First-principles data

| crystal | space group | system | method | remark | result |
|---|---|---|---|---|---|
| orthorhombic AlGaAu$_2$O$_4$ | No. 58 | - | r2SCAN | doubtful | orientation-averaged phonon thermal conductivity at 300 K 21.79 W/(m K); directionally averaged lattice thermal conductivity at 300 K without isotope scattering 21.89 W/(m K) |
| Sr2SSe | R-3m | - | PET-OMat-S+D3(BJ) (machine-learned potential) | - | orientation-averaged phonon thermal conductivity at 300 K 7.651 W/(m K); lattice thermal conductivity κ$_⊥$ (normal to c) at 300 K 7.389 W/(m K); lattice contribution to the c-axis thermal conductivity at 300 K 8.175 W/(m K); directionally averaged lattice thermal conductivity at 300 K without isotope scattering 7.819 W/(m K) |
| tetragonal tristrontium aluminate | No. 139 | +0.8% biaxial strain in the (001) plane | PET-OMAD-S+D3(BJ) (machine-learned potential) | - | orientation-averaged phonon thermal conductivity at 300 K 8.379 W/(m K); lattice thermal conductivity κ$_⊥$ (normal to c) at 300 K 9.539 W/(m K); lattice contribution to the c-axis thermal conductivity at 300 K 6.060 W/(m K); directionally averaged lattice thermal conductivity at 300 K without isotope scattering 8.405 W/(m K) |
| rhombohedral BiKTe$_2$ | No. 160 | - | PET-MAD-S 1.6 (machine-learned potential) | - | orientation-averaged phonon thermal conductivity at 300 K 1.153 W/(m K); lattice thermal conductivity κ$_⊥$ (normal to c) at 300 K 1.247 W/(m K); lattice contribution to the c-axis thermal conductivity at 300 K 0.965 W/(m K); directionally averaged lattice thermal conductivity at 300 K without isotope scattering 1.157 W/(m K) |